Formula	Symmetry	Functional	K_0 [GPa]
Ni2Si2TiV	No. 31	r²SCAN	188